Calculated properties

the reaction HCHO* → CH$_2$* + O* on Ir(111) precovered with 1.9 hfac per nm² (1.61 nm² cell, hfac: hexafluoroacetylacetonate) was studied in rev-vdW-DF2 (remark: this method missed its lab check on clean surfaces' barriers; the clean surface's cell may differ in width), where its TS energy shift, covered minus clean surface, gas-referenced equals 0.27 eV. Within rev-vdW-DF2, the reaction Ru(MeCp)2* + O* → Ru(MeCp)* + cyclo[C(CH3)(O)CHCHCHCH]* on Ru(0001) precovered with 7.5 O per nm² (surface cell area 1.59 nm²) (remark: this method missed its lab check on clean surfaces' barriers; only an estimate, as no saddle converged; the clean surface's cell may differ in width; the clean surface's value is doubtful; it binds differently on the clean surface) is found to have a TS energy shift, covered minus clean surface, gas-referenced of 2.03 eV. the reaction Rh(EtCp)(chd)* → Rh(cyclo[CH2CHCHCHCHCH])(EtCp)* + H* on Rh(211) precovered with 7.3 CO per nm² (1.78 nm² cell, chd: 1,3-cyclohexadiene) was studied in r²SCAN+rVV10//rev-vdW-DF2 (remark: the same calculation in rev-vdW-DF2 missed its lab check on clean surfaces' barriers; the barrier may be far too high, as the path may not begin at the reactant's lowest pose; the barrier may be too low, as DFT didn't follow the whole path; the slab's lower magnetic state isn't used; it binds differently on the clean surface), where its TS energy shift, covered minus clean surface, gas-referenced equals 2.16 eV. Within RPBE//rev-vdW-DF2, the formation of OOH* and H* from H$_2$O$_2$* on the Mo(110) slab with Cp preadsorbed at a surface density of 2.3 nm⁻² (surface cell area 1.75 nm²) (remark: only an estimate, as no saddle converged; a reactant or product has no intact minimum; the clean surface's cell may differ in width; the clean surface's value is doubtful) is found to have a TS energy shift, covered minus clean surface, gas-referenced of -0.14 eV.